crystal, space group, system, theory, remark, result
Si–C bond cleavage by aqueous HF2⁻ in the low-k organosilicate cluster model Si(OSiH3)3-CH3, -, "3 additional explicit water molecules, 1 M etchant, associative mechanism", PBE0-D3(BJ)/SMD//B3LYP-D4, this method missed its lab check; the change with temperature is unreliable, base-10 logarithm of the per-bond Eyring rate in s⁻¹ at 80 °C and an etchant concentration of 1 mol L⁻¹ -13.4
a-HfO2 (6.7 OH/nm²), -, "reaction O-H* + SiMe2(nBu)(NMe2) → O-SiMe2(nBu)* + HNMe2 (SiMe2(nBu)(NMe2) = butyl(dimethylamino)dimethylsilane), surface cell area 1.19 nm², p = 10 Pa", transition-state theory on r2SCAN+rVV10, this method missed its lab check on sticking probabilities; crowded by its periodic images; one patch of a glass that a learned potential made, "Ea(from adsorbed state, 250 °C) in the Arrhenius rate law 1.12 eV; log10 of the attempt frequency for reaction from the adsorbed state in s⁻¹ at 250 °C 11.9; log10 k_fwd (k_fwd in s⁻¹, adsorbed reactant) at 250 °C 1.1"
a-InGaO (In:Ga = 2:1), -, "O atom (bonded to 4 In; 3.03 Å from the defect) at an O vacancy holding one H (charge +1; as H on metal; the missing O was bonded to 2 In and 1 Ga; nearest metals Ga at 1.9 Å, In at 2.0 Å, In at 2.1 Å, Ga at 3.4 Å and In at 3.6 Å)", HSE06 on r2SCAN geometries, such values missed their lab check; a learned potential made the glass, electric quadrupole coupling constant C_Q of the O-17 nucleus 2.48 MHz
bare β-Si3N4(0001), -, "surface Si atom (bonded to 3 N, and to O of the adsorbate; 0.2 Å below the adsorbate-free surface's top heavy atom) beside intact adsorbed acetic acid, coverage 0.67 per nm²", r2SCAN ΔSCF on r2SCAN+rVV10 geometries, "its lab check passed, but had no case like this; the surface is metastable, as it has a lower form; at best metastable, as a reacted form is lower", "Si 2p3/2 core ionization energy (relative to the vacuum level of the surface with no adsorbate, calibrated using one experimental peak) 106.58 eV; Si 2p3/2 chemical shift referenced to the substrate's own Si 2p3/2 line -0.23 eV; ΔBE_initial(Si 2p3/2) vs. substrate peak -0.42 eV; Si 2p3/2 core-level shift from the substrate line (final-state part only) 0.19 eV"
BN (boron nitride), "F-43m, no. 216", "1/6[11-2](111) slip, glide-set plane, n-type with a carrier density of 10×10²⁰ cm^-3", r2SCAN, -, magnitude of the slip vector 1.474 Å
a-InGaO (In:Ga = 3:1), -, "O atom (bonded to 3 In; 3.48 Å from the defect) at an O vacancy (charge 0; the missing O was bonded to 2 In and 1 Ga; nearest metals Ga at 1.6 Å, In at 2.2 Å, In at 2.6 Å, Ga at 3.0 Å and In at 3.6 Å)", r2SCAN, such values missed their lab check; a learned potential made the glass, electric quadrupole coupling constant C_Q of the O-17 nucleus 5.45 MHz; EFG asymmetry parameter η 0.56
sinoite (disilicon dinitride oxide), -, "F(O)-V(Si) pair, charge -1, spin 1, about C1 symmetry, nucleus: N with 2 Si at 1.69 to 1.71 Å, 3.04 Å from the atom with the most spin", PBEsol on HSE06 geometries, -, a_iso(¹⁴N) 18.8 MHz; ¹⁴N anisotropic hyperfine constant b (A∥ = a + 2b) 13.7 MHz; ¹⁴N nuclear quadrupole coupling constant 3.54 MHz; Voronoi spin population of the atom 0.657 electrons
clean tungsten (110) surface, -, "HfI4 adsorbed on a full inhibitor layer of aniline (bound by aniline → C6H6N* + ½ H2; 2.0 per nm²), in-plane cell area 1.48 nm²", r2SCAN+rVV10, "not checked against measurements; the inhibitors move aside, over an unknown barrier", E_ads of the molecule (negative = bound) -3.42 eV
Mo (molybdenum), "Im-3m, no. 229", "substrate-free layer, 1.78 nm thick, parallel to the (110) plane, 8 atomic planes, ordered array of 7.1 H adatoms per nm² on the upper surface, at 300 K, current flow in the [001] direction", PBEsol on rescaled r2SCAN geometries, not checked against measurements, "ballistic electrical conductance per unit transverse length 27.8 G₀/nm; conductance per unit cross-section in the ballistic limit 1.22 ×10¹⁵ S/m²; ballistic conductance per unit area relative to bulk 0.928; bulk-normalized conductivity (CRTA, same τ as bulk) 0.720; fraction of the adsorbate-free film's ballistic conductance along the same lattice direction 0.863"
interstitial H in amorphous In-Ga-Zn-O with an In:Ga:Zn atomic ratio of 1:1:2, -, "162-atom model no. 6, EF = E_CBM, chemical potential from ½H2", HSE06 (relaxed in HSE06), a learned potential made the glass; not checked against measurements, "E_form (q = +1, most stable site) -1.03 eV; E_form at the most stable site (q = -1, hydride only for q = -1) 0.47 eV"
LuPt2Si, "Pnma, no. 62", "r²SCAN geometry, cell setting with c < b < a", r2SCAN + SOC, -, Sharvin conductance per unit area through the (001) plane 0.340 ×10¹⁵ S/m²; Sharvin conductance per unit area through the (100) plane 0.209 ×10¹⁵ S/m²; Sharvin conductance per unit area through the (010) plane 0.348 ×10¹⁵ S/m²; Sharvin conductance per unit area through the (110) plane 0.279 ×10¹⁵ S/m²; Sharvin conductance per unit area through the (101) plane 0.302 ×10¹⁵ S/m²; Sharvin conductance per unit area through the (011) plane 0.329 ×10¹⁵ S/m²
"silanol-terminated SiO2 (α-cristobalite, (101) face) with 4.9 single ≡Si–OH sites per nm²", -, "surface O atom (bonded to H and Si, and to Hf of the adsorbate; donating an H bond to Cl; 0.2 Å above the adsorbate-free surface's top heavy atom) beside the adsorbed product of the step Ta-O-H* + HfCl4 → Ta-O-HfCl3* + HCl (earlier: TaCl5 binds at O-H and loses Cl as HCl, then H2O replaces the grafted group's Cl with OH, releasing HCl (four times)), adsorption density 0.61 nm⁻²", HSE06 ΔSCF on r2SCAN+rVV10 geometries, "its lab check passed, but had no case like this; the product may have lower forms", "O 1s core ionization energy (relative to the vacuum level of the surface with no adsorbate, calibrated using one experimental peak) 539.11 eV; O 1s chemical shift referenced to the substrate's own O 1s line 1.16 eV"
Cu5Lu, "F-43m, no. 216", r2SCAN-optimized geometry, r2SCAN + SOC + Boltzmann transport with a constant mean free path, the same calculation in r2SCAN missed its lab check, "normal Hall coefficient at 295 K (low field, negative for n-type conduction) 0.014 ×10⁻¹⁰ m³/C"
gaseous MnCp, -, name: (cyclopentadienyl)manganese, r2SCAN-D4//ωB97X-D3(BJ), not checked against measurements, EA (vertical) 0.27 eV; EA_ad 0.31 eV; VDE of the anion 0.88 eV
low-density amorphous structure of InGaZnO4 at 5.53 grams per cubic centimetre, -, "O atom (bonded to 2 In and 1 Zn; 3.81 Å from the defect) at an O vacancy (charge 0; the missing O was bonded to 3 In and 1 Ga; nearest metals In at 2.2 Å, Ga at 2.2 Å, In at 2.4 Å, In at 2.8 Å and In at 3.0 Å)", LAK on r2SCAN geometries, such values missed their lab check; a learned potential made the glass, electric quadrupole coupling constant C_Q of the O-17 nucleus 4.01 MHz
"Pca2₁ ZrO2 with 6.25% Gd on cation sites, compensated by vacancies on 1.56% of O sites", -, "(111) film, +2% biaxial strain, Zr30Gd2O63 SQS cell, homogeneous polarization switching via the tetragonal phase", r2SCAN, not checked against measurements; the tetragonal structure is distorted, "ΔEsw (switching barrier) 15.6 meV per formula unit; energy of the switched state relative to the initial state, with the dopant sites unchanged 7.6 meV per formula unit; ½ΔP on switching, c-axis component 39.5 μC cm⁻²"
"clean strained Si(001)-(2×1), ε∥ = −1.5%", -, "reaction Al (adatom) + Si (top layer) → Al (top layer) + Si (adatom) (an adatom's exchange into the top layer), in-plane supercell area 2.29 nm²", r2SCAN+rVV10, not checked against measurements; a lower path may exist, reaction barrier 1.62 eV; reverse activation barrier with an intermediate as starting state 1.23 eV
SrTiO3 perovskite containing 1 strontium vacancy and 1 oxygen vacancy per 8 formula units, -, "lowest arrangement found, stress-free, space group Amm2, pseudocubic axes a ≤ b ≤ c", LDA, "not checked against measurements; functionals disagree on whether it's polar; the cell is polar, so this may be a frozen ferroelectric's response; omits the quantum motion that keeps real SrTiO3 non-polar; includes local shifts around the defects", ionic dipole moment per unit volume from formal charges 13.0 μC cm⁻²
aqueous [WO2F4]²⁻, -, "octahedral, singlet", B3LYP-D4/C-PCM with no outer waters, -, ZPVE 35.2 kJ/mol; CN(W) 6
diamond cubic Si, Fd-3m, "interstitial B, charge -1, C1 but nearly Cs symmetry, local vibrational mode: the highest of 3", PBEsol at r2SCAN's lattice, -, vibrational wavenumber in the harmonic approximation using a cell with 64 sites and a single k point 810 1/cm
"Cl–Os pair (neutral atoms, isolated)", -, "lowest state identified, spin-unrestricted SCF", scalar-relativistic r2SCAN, -, N↑ − N↓ at 0.7 Å separation 1; N↑ − N↓ at 0.8 Å separation 1; N↑ − N↓ at 0.9 Å separation 3; N↑ − N↓ at 1 Å separation 3; N↑ − N↓ at 1.1 Å separation 1; N↑ − N↓ at 1.2 Å separation 1
the reaction Rh(cod)(Cp)* → Rh(cyclo[CH2CH2CHCHCH2CHCHCH])(Cp)* + H* on Rh(111) precovered with 5.1 H per nm², -, "1.57 nm² cell, cod: 1,5-cyclooctadiene", RPBE//rev-vdW-DF2, -, "ETS(covered) − ETS(clean), both relative to the gas phase 0.13 eV"
TiN, Fm-3m, Ga on Ti's site at the top of the slip by 1/2[1-10] on (110), r2SCAN, -, "net atomic charge of Ga from Bader analysis, site nearest the fault plane 1.66 e; d_min(Ga–X) at the site nearest the fault plane, X = any neighboring atom 1.926 Å; Bader charge on Ga in the bulk-like region far from the fault 1.76 e; nearest-neighbor distance of Ga far from the fault 2.086 Å; defect relaxation volume away from the fault, in the bulk-like region 0.5 Å³"
non-polar orthorhombic (Pbcn) Hf0.5Zr0.5O2 with S on 3.12% of the anion sites, -, "zero external stress, random alloy modelled by one Hf16Zr16O62S2 SQS", PBEsol, not checked against measurements, E − E_Pca2_1 53.1 meV per formula unit
monoclinic zirconium(IV) oxide, "P21/c, no. 14", "Cl(O)-Ge(Zr) pair, net charge +1, at the O lattice position having 3 Zr atoms 2.05 to 2.16 Å away", r2SCAN, such values missed their lab check, "defect-induced change in the 1s binding energy of one oxygen atom 3.3 Å from the center of the defect (initial-state model, relative to the perfect crystal) 0.24 eV; defect-induced change in the 1s binding energy of one oxygen atom 3.5 Å from the center of the defect (initial-state model, relative to the perfect crystal) 0.13 eV; defect-induced change in the 1s binding energy of one oxygen atom 3.8 Å from the center of the defect (initial-state model, relative to the perfect crystal) 0.10 eV; defect-induced change in the 1s binding energy of one oxygen atom 3.9 Å from the center of the defect (initial-state model, relative to the perfect crystal) 0.22 eV; defect-induced change in the 1s binding energy of one oxygen atom 4.0 Å from the center of the defect (initial-state model, relative to the perfect crystal) 0.15 eV; defect-induced change in the 1s binding energy of one oxygen atom 5.0 Å from the center of the defect (initial-state model, relative to the perfect crystal) 0.33 eV"
cubic SrTiO3, Pm-3m, "Hf on Sr's site, with the pure elements as reservoirs", HSE06, a hybrid suits this metal reservoir poorly; not checked against measurements, formation energy with the Fermi level at midgap -1.97 eV; stable charge state q at midgap EF 2 e; defect formation energy of the +2 charge state for EF at the valence band edge -5.30 eV
Aurivillius-phase SrBi2Ta2O9, Cmc21, Hf on Bi's site, HSE06, a further charge may be stable; this method missed its lab check, highest stable charge state 1 e; minimum stable charge state 0.00 e
the reaction SiI3OCH3* → CH3O* + SiI3* on Si-terminated TaSi2(10-12), -, -, r2SCAN+rVV10//rev-vdW-DF2, not checked against measurements, reaction energy with each species adsorbed separately -1.26 eV
periclase (magnesium monoxide), -, "B(Mg) defect, q = -1, B relaxed off-site, no electron–phonon scattering, defect density 1e20 cm⁻³", PBEsol (partly with r2SCAN force constants) + T-matrix and Boltzmann transport, the same calculation in r2SCAN missed its lab check on dopants that give free carriers; the defect's scattering is probably a little low, 200 K lattice thermal conductivity 51.3 W/m-K; 400 K lattice thermal conductivity 28.6 W/m-K; 600 K lattice thermal conductivity 19.5 W/m-K
the reaction SiHF* → SiF* + H* on Mo/Si-terminated tetragonal MoSi2(110), -, -, optB88-vdW//rev-vdW-DF2, not checked against measurements, reaction energy with each species adsorbed separately 0.11 eV
TaN (tantalum(III) nitride), "P-6m2, no. 187", Mo diffusing interstitially, r2SCAN, "not checked against measurements; a lower, disordered structure isn't counted; a lower path may be missing", "Em in the (001) plane 2.19 eV; formation energy of the highest transition state for Mo migration, referenced to bulk Mo 15.97 eV"
H⁻ + CH3CHI⁺ ion-pair channel of gas-phase C2H5I under electron impact, -, parent molecule: iodoethane, B2GP-PLYP-D3(BJ)//ωB97X-D3(BJ), not checked against measurements, reaction threshold energy from thermochemistry at 0 K 11.17 eV